compound; symmetry; system; theory; remark; result; experiment
ordered CuIn₀.₅Al₀.₅O₂; #164; -; r2SCAN+rVV10; -; volume 11.6 Å³/atom; -
MoCoSi; #216; Al-on-Si substitution, 25% Al-doped; LAK; -; "net spin moment of the cell 2.844 μB; largest spin moment on one atom 0.577 μB"; -
TaSiC₂; #156; N-on-C substitution (next to 4 Ta), 1 out of 16; PBEsol; -; density of states within about 0.4 eV of the Fermi level 0.272 states/eV per atom; -
B1 PbS(001) surface; -; film thickness 17.7 Å; PBEsol; -; surface energy 0.25 J/m2; -
ordered Ga₀.₇₅Al₀.₁₂₅In₀.₁₂₅N; #6; -; PET-OMAD-S+D3(BJ) (machine-learned potential); -; volume 11.5 Å³/atom; -
Cd8Zn4Se5S3Te4; P1; -; HSE06@PBE; -; computed band gap 1.51 eV; -
TiNbSiGe(010) surface; #8; film thickness 3.6 Å; PBE; -; work function 3.94 eV; -
FeCoNi; #107; -; EAM (force field); -; volume 11.2 Å³/atom; -
TaMoS₃Se; #156; Cl-on-S substitution (site 1 of 3), 1 out of 12; PBE; -; density of states within about 0.4 eV of the Fermi level 0.253 states/eV per atom; -
rutile SnO₂(100) surface; #136; film thickness 4.8 Å; PW91; -; ionization energy 8.10 eV; SnO2 (P42/mnm): ionisation energy 8.6 eV
LiAgNb₂O₆; #146; -; PBEsol; doubtful: it includes the strain energy of another functional's geometry; energy of mixing from AgNbO3 and LiNbO3 in the R-3 structure 15.41 meV/atom; -
Mg₂CdCuZn₄O₈; #6; -; SevenNet-0 (machine-learned potential); -; volume 12.8 Å³/atom; -
CsLaNF; #160; S-on-N substitution, 1 out of 7; PBEsol; doubtful; "net spin moment of the cell 0.408 μB; largest spin moment on one atom 0.042 μB"; -
B2 CoAl(110) surface; #221; film thickness 8.0 Å; vdW-DF-cx; -; computed band gap 0.00 eV; bulk CoAl (Pm-3m): band gap 0 eV (metallic, no gap)
B3 AlP; -; -; GW (G₀W₀@PBE); -; computed band gap 2.27 eV; band gap 2.4 eV (300 K)
ordered In₀.₇₅Ga₀.₂₅Se; #8; freestanding sheet, 2-layer; PBE+D3(BJ); doubtful; electron affinity 4.44 eV; -